HSE12 gives D019 Ti3Sn in No. 194 a density of states within about 0.4 eV of the Fermi level of 0.680 states/eV per atom.

HSE06 predicts that MnFe5Pt2Ni8 in No. 1 has a density of states within about 0.4 eV of the Fermi level of 0.323 states/eV per atom, a spin polarisation near the Fermi level of -35.17 % and a largest spin moment on one atom of 3.876 μB.

BEEF-vdW gives a neutral carbon monovacancy (site 2 of 4) in WSi5C6 in No. 25 (periodic cell with 48 atoms) a density of states within about 0.4 eV of the Fermi level of 0.233 states/eV per atom.

PBEsol gives lithium on the magnesium site in MgRhZn in No. 107 (1 out of 9) a density of states within about 0.4 eV of the Fermi level of 0.292 states/eV per atom.

HSE06 gives Tl2Fe3S4 in No. 12 a density of states within about 0.4 eV of the Fermi level of 0.358 states/eV per atom.

LDA predicts that a neutral Ge vacancy (site 1 of 3) in Y2Pt3CuGe4 in P-4m2 (30-atom cell) has a density of states within about 0.4 eV of the Fermi level of 0.451 states/eV per atom.

WC gives ScRh2NiB in No. 123 a density of states within about 0.4 eV of the Fermi level of 0.172 states/eV per atom.

HSE06 predicts that Al substituting for Si in BaCaCu2Si2 in P-3m1 (1 in 8) (remark: doubtful) has a density of states within about 0.4 eV of the Fermi level of 0.388 states/eV per atom.

MS-PBEl gives tellurium on the selenium site (next to 3 Ba and 3 La) in BaLa2Se3 in No. 164 (1 out of 12) a density of states within about 0.4 eV of the Fermi level of 0.444 states/eV per atom.

LAK gives La4PdPSeS in No. 10 a density of states within about 0.4 eV of the Fermi level of 0.623 states/eV per atom.

HSE06 predicts that a neutral gold-on-indium antisite defect in Ca3AuIn3Ge2 in No. 157 (periodic cell with 27 atoms) has a density of states within about 0.4 eV of the Fermi level of 0.208 states/eV per atom.

PBEsol predicts that Zr2Ti3Ge4 in No. 14 has a density of states within about 0.4 eV of the Fermi level of 0.613 states/eV per atom.